Relaxed structures from a DFT study of interstitial Al in Mg3CdTe4 (P-43m)

They can include metastable forms and reference structures, such as a clean host or a free molecule. Learned potentials proposed many of the starting structures, and made any amorphous part.

A periodic cell (AlCd6Mg18Te24, charge +1), relaxed in DD-RSH-CAM:
49
Lattice="6.4584 -6.4584 6.4584 6.4584 -6.4584 -6.4584 6.4584 12.9167 0" pbc="T T T"
Te 8.08 -4.832 -4.84
Te 11.288 -1.613 -4.843
Te 8.076 1.662 -4.79
Te 11.27 4.851 -4.784
Mg 9.718 0.049 -3.252
Mg 6.405 -3.269 -3.249
Mg 12.878 3.231 -3.207
Mg 6.449 3.264 -3.205
Mg 9.68 6.483 -3.198
Mg 9.563 -6.514 -3.116
Mg 12.969 -3.099 -3.119
Te 8.221 -1.766 -1.766
Te 11.254 -11.232 -1.625
Te 4.802 -4.799 -1.593
Te 11.283 -4.822 -1.631
Te 14.588 -1.564 -1.553
Te 4.825 1.634 -1.578
Te 11.259 1.642 -1.598
Te 8.083 4.842 -1.626
Te 14.48 4.786 -1.552
Cd 6.643 -0.18 -0.192
Mg 3.113 3.349 -0.056
Cd 19.32 -0.006 -0.023
Mg 9.668 3.262 -0.001
Cd 6.477 6.514 -0.02
Mg 9.648 9.716 0.005
Cd 12.902 -6.442 0.061
Mg 9.705 -3.256 0.057
Mg 16.149 -3.207 0.054
Cd 12.898 0.035 0.062
Mg 16.125 3.228 0.053
Cd 12.864 6.468 0.059
Te 4.824 -1.565 1.617
Al 4.895 1.563 1.556
Te 8.025 1.643 1.618
Te 11.257 -8.077 1.67
Te 8.071 -4.804 1.668
Te 11.252 -1.621 1.671
Te 14.537 1.655 1.689
Te 11.231 4.824 1.675
Te 8.081 8.134 1.659
Mg 6.427 -3.211 3.231
Mg 9.677 0.044 3.234
Mg 9.675 6.503 3.243
Mg 9.653 -6.451 3.253
Mg 12.886 3.245 3.251
Te 8.024 -1.558 4.777
Te 11.243 1.665 4.842
Te 14.527 4.837 4.83

A periodic cell (AlCd6Mg18Te24, net moment 1 μB), relaxed in DD-RSH-CAM:
49
Lattice="6.4584 -6.4584 6.4584 6.4584 -6.4584 -6.4584 6.4584 12.9167 0" pbc="T T T"
Te 8.014 -4.855 -4.837
Te 11.278 -1.562 -4.83
Te 8.062 1.685 -4.778
Te 11.224 4.823 -4.776
Mg 6.374 -3.291 -3.267
Mg 9.733 0.095 -3.256
Mg 9.663 -6.4 -3.196
Mg 12.856 -3.165 -3.169
Mg 12.895 3.275 -3.188
Mg 9.653 6.492 -3.213
Te 8.299 -1.846 -1.856
Te 4.73 1.743 -1.743
Te 8.068 -8.047 -1.605
Te 11.295 -4.83 -1.552
Te 14.512 -1.589 -1.587
Te 17.682 1.639 -1.58
Te 11.247 1.709 -1.592
Te 8.07 4.862 -1.618
Te 11.218 8.122 -1.598
Te 8.071 11.294 -1.614
Cd 6.7 -0.304 -0.283
Cd 6.425 -6.42 0.015
Mg 16.099 -3.199 0.025
Cd 19.298 -0.041 0.01
Cd 12.892 0.07 0.024
Mg 9.678 3.319 0.04
Mg 16.105 3.266 0.023
Cd 6.455 6.519 0.006
Mg 9.617 9.69 0.045
Cd 12.912 -6.463 0.083
Mg 9.728 -3.254 0.087
Mg 3.187 3.253 0.065
Al 5.223 1.273 1.255
Te 11.228 -8.077 1.681
Te 8.03 -4.773 1.658
Te 4.751 -1.738 1.745
Te 11.236 -1.543 1.657
Te 8.164 1.749 1.744
Te 14.526 1.684 1.671
Te 11.267 4.885 1.679
Te 8.05 8.117 1.693
Mg 9.609 -6.426 3.225
Mg 12.883 -3.134 3.215
Mg 6.434 -3.24 3.334
Mg 9.668 0.039 3.317
Mg 12.884 3.266 3.251
Mg 9.646 6.483 3.267
Te 8.068 -1.611 4.875
Te 11.262 1.694 4.863

A periodic cell (AlCd6Mg18Te24, charge -1), relaxed in DD-RSH-CAM:
49
Lattice="6.4584 -6.4584 6.4584 6.4584 -6.4584 -6.4584 6.4584 12.9167 0" pbc="T T T"
Te 7.971 -4.923 -4.882
Te 8.045 1.664 -4.792
Te 11.173 4.784 -4.829
Mg 9.701 -6.359 -3.252
Mg 6.348 -3.337 -3.322
Mg 12.669 -3.306 -3.286
Mg 9.761 0.079 -3.32
Mg 9.623 6.47 -3.261
Mg 12.862 3.275 -3.214
Te 8.477 -2.057 -2.087
Te 4.614 1.749 -1.885
Te 8.036 -8.024 -1.653
Te 8.073 4.807 -1.667
Te 14.383 -1.651 -1.641
Te 17.633 1.596 -1.598
Te 11.217 1.703 -1.613
Te 11.164 8.117 -1.64
Te 11.295 -4.917 -1.488
Cd 7.049 -0.375 -0.455
Mg 16.027 -3.223 -0.049
Cd 12.881 0.055 -0.011
Mg 16.058 3.265 -0.033
Cd 6.532 6.503 -0.03
Cd 12.851 6.505 -0.039
Mg 9.605 9.706 0.044
Cd 12.952 -6.555 0.086
Mg 9.731 -3.29 0.078
Mg 3.304 3.097 0.119
Mg 9.659 3.292 0.058
Al 5.548 1.019 1.037
Te 4.838 4.927 1.545
Te 7.957 -4.756 1.61
Te 11.206 -1.534 1.628
Te 14.494 1.682 1.641
Te 11.255 4.911 1.648
Te 11.184 -8.118 1.656
Te 8.049 8.109 1.694
Te 4.661 -1.784 1.813
Te 8.357 1.924 2.013
Mg 9.538 -6.434 3.151
Mg 12.819 -3.168 3.18
Mg 12.819 3.24 3.215
Mg 6.391 -3.24 3.345
Mg 9.578 6.418 3.277
Mg 9.661 -0.027 3.383
Te 14.499 4.793 4.789
Te 8.102 -1.725 4.932
Te 11.284 1.659 4.886
Cd 12.812 6.366 6.416

A periodic cell (AlCd6Mg18Te24, charge -2, net moment 1 μB), relaxed in DD-RSH-CAM:
49
Lattice="6.4584 -6.4584 6.4584 6.4584 -6.4584 -6.4584 6.4584 12.9167 0" pbc="T T T"
Te 7.984 -4.946 -4.82
Te 11.182 4.797 -4.822
Te 11.244 -1.45 -4.732
Mg 9.742 -6.401 -3.261
Mg 6.405 -3.305 -3.267
Mg 6.463 3.207 -3.232
Mg 12.917 3.286 -3.232
Mg 9.595 6.473 -3.242
Mg 12.692 -3.192 -3.134
Mg 9.552 0.105 -3.085
Te 4.391 1.802 -2.124
Te 8.077 -8.043 -1.653
Te 8.109 -1.857 -1.725
Te 11.166 8.104 -1.658
Te 14.47 -1.576 -1.617
Te 11.307 1.717 -1.641
Te 8.01 4.903 -1.625
Te 11.198 -4.849 -1.479
Cd 7.215 0.916 -1.173
Cd 12.948 -6.546 -0.051
Mg 16.066 -3.236 -0.073
Mg 9.194 2.805 -0.136
Mg 16.091 3.207 -0.07
Mg 3.293 -3.104 0.023
Cd 19.288 -0.062 -0.032
Cd 12.849 0.054 0.011
Cd 12.685 6.33 -0.046
Mg 9.585 -3.26 0.123
Cd 6.513 6.544 0.115
Mg 3.612 2.861 0.34
Al 5.747 1.021 1.089
Te 11.043 4.642 1.512
Te 11.232 -8.173 1.585
Te 7.848 -4.908 1.55
Te 14.517 -4.82 1.564
Te 11.246 -1.6 1.642
Te 14.506 1.685 1.628
Te 4.949 -1.609 1.714
Te 8.18 8.204 1.676
Te 8.207 1.655 2.286
Mg 9.492 -6.564 3.033
Mg 12.786 3.237 3.166
Mg 9.659 6.38 3.181
Mg 6.522 -3.244 3.338
Mg 9.749 -0.22 3.538
Te 14.478 4.766 4.79
Te 11.224 8.043 4.784
Te 11.328 1.64 4.897
Te 8.191 -1.885 5.085

A periodic cell (AlCd6Mg18Te24, charge -3), relaxed in DD-RSH-CAM:
49
Lattice="6.4584 -6.4584 6.4584 6.4584 -6.4584 -6.4584 6.4584 12.9167 0" pbc="T T T"
Te 7.888 -4.913 -4.835
Te 11.166 4.763 -4.827
Te 11.134 -1.38 -4.666
Mg 9.867 -6.177 -3.368
Mg 12.546 -3.329 -3.283
Mg 9.61 6.482 -3.255
Mg 6.375 -3.284 -3.22
Mg 12.997 3.341 -3.237
Mg 6.639 3.059 -3.097
Mg 9.419 0.322 -2.953
Te 4.302 1.995 -2.134
Te 8.162 -7.945 -1.712
Te 8.184 -1.915 -1.744
Te 14.411 -1.63 -1.731
Te 17.653 1.562 -1.659
Te 11.434 1.76 -1.64
Te 8.034 4.957 -1.591
Te 11.176 8.078 -1.634
Te 11.183 -4.8 -1.369
Cd 7.125 0.774 -1.123
Mg 9.139 2.685 -0.328
Mg 16.067 -3.202 -0.184
Cd 12.931 -6.559 -0.053
Mg 16.086 3.256 -0.092
Mg 3.288 -3.138 0.035
Cd 19.259 -0.096 -0.031
Cd 12.871 -0.021 -0.002
Cd 12.739 6.293 -0.041
Mg 9.592 -3.204 0.235
Cd 6.437 6.51 0.155
Mg 3.653 2.819 0.467
Al 5.731 0.852 1.044
Te 14.547 -4.784 1.447
Te 11.072 4.634 1.502
Te 11.212 -8.146 1.625
Te 7.849 -4.914 1.587
Te 14.531 1.679 1.591
Te 11.343 -1.631 1.726
Te 8.166 8.179 1.662
Te 4.874 -1.704 1.805
Te 8.229 1.686 2.195
Mg 9.526 -6.504 3.109
Mg 12.818 3.236 3.137
Mg 9.656 6.353 3.159
Mg 6.523 -3.272 3.387
Mg 9.733 -0.198 3.486
Te 14.494 4.761 4.802
Te 11.35 1.641 4.858
Te 8.182 -1.857 5.075
